DFT results

Ag3GaKO12Ta3 in R-3m | DFT (r2SCAN) | net magnetization 0.10 μB/atom
GeMoNb2 in P42/mmc | DFT (r2SCAN) | net magnetization 0.00 μB/atom
ordered Ga0.25Al0.75Sb in P-43m | r2SCAN+rVV10 | net magnetization 0.00 μB/atom
AuPdSc2 in Fm-3m | DFT (r2SCAN) | net magnetization 0.00 μB/atom
Mg3NiO4 in Cm | r2SCAN+U | net magnetization 0.00 μB/atom
Mg4N24OP12Zn4 in R3m | r2SCAN+rVV10 | net magnetization 0.00 μB/atom
LaBi6SbS12 in P21/m | r2SCAN+rVV10 | net magnetization 0.00 μB/atom
ordered Ge0.25Si0.75H in Pm | DFT (r2SCAN) | net magnetization 0.00 μB/atom